Computed values

formula, symmetry, system, method, remark, formation energy [eV/atom], measured
SnSe2, Fd-3m, -, revPBE, doubtful: it includes the strain energy of another functional's geometry, -0.29, SnSe2 (P-3m1): formation enthalpy = -121.34 kJ/mol
ordered W0.5Mo0.5SSe, Pm, -, SevenNet-l3i5+D3(BJ) (machine-learned potential), -, -0.80, -
Ge6Te5S, -, sheet, PW91, -, -0.06, -
HfSTe, P3m1, "2D form, 1L nanosheet", LDA, doubtful: it includes the strain energy of another functional's geometry, -1.18, -
AlVSe4, P2/m, -, PBE+D3(BJ), -, -0.60, -
Cu3AgBr4, P-43m, -, PW91, doubtful: it includes the strain energy of another functional's geometry, -0.36, -
Sc3InAlN5, Imm2, -, PET-OMat-S (machine-learned potential), -, -1.29, -
rock-salt SrTe, Fm-3m, -, PBEsol, -, -1.73, -
ordered Ta0.5Nb0.5As0.5P0.5, Pc, -, PBE, -, -0.79, -
TiRu3O8, Immm, -, SevenNet-0 (machine-learned potential), -, -1.49, -
Nb4S3Se4Te, Cm, -, r²SCAN+rVV10, doubtful: it includes the strain energy of another functional's geometry, -1.00, -
Hf4Zr3ScSi4Ge4, Cm, -, SevenNet-l3i5 (machine-learned potential), -, -0.79, -
ZnGeHfSnO6, R3, -, PBEsol, -, -2.02, -
LiGaGe, P6_3mc, -, MACE-MPA-0 (machine-learned potential), -, -0.25, -
Bi3Sb2AsSe3Te6, -, sheet, revTPSS, doubtful: it includes the strain energy of another functional's geometry, -0.18, -
PbF2, P41212, -, PBEsol, -, -2.30, "PbF2 (PbCl2 type, Pnma): formation enthalpy = -666 kJ/mol"
Sn3S2Se4, Cm, "2D form, 1L nanosheet", PBEsol+D3, doubtful: it includes the strain energy of another functional's geometry, -0.33, -
SnZn2O3, Cm, -, PBE, -, -1.23, -
MnNbAs2, P-3m1, -, MACE-MPA-0 (machine-learned potential), -, -0.41, -
Sc3B5N8, Cm, -, PET-OMat-S (machine-learned potential), -, -1.07, -
rhombohedral AlF3, -, -, PBEsol, doubtful: it includes the strain energy of another functional's geometry, -3.62, formation enthalpy = -1488 kJ/mol (298 K)
Ni3Al4, C2/m, -, PBEsol, -, -0.41, -
ThCo2As2, P4/nmm, -, PBEsol, -, -0.86, -
In2Al3Ga5N10, Pm, -, MACE-MPA-0+D3(BJ) (machine-learned potential), -, -0.43, -